Formula & Space group & Theory & E_f [eV atom⁻¹] \\
\hline
HoMgCu2Zn2 intermetallic & Imm2, orthorhombic & DFT (PBEsol) & -0.27 \\
Eu2SiO4 & P21, monoclinic & DFT (r2SCAN) & -3.16 \\
Sb(ClO2)Cl2 & C2/c, monoclinic & r2SCAN+D4 & -0.58 \\
Mn2AgAsSe & Cm, monoclinic & r2SCAN+rVV10 & -0.41 \\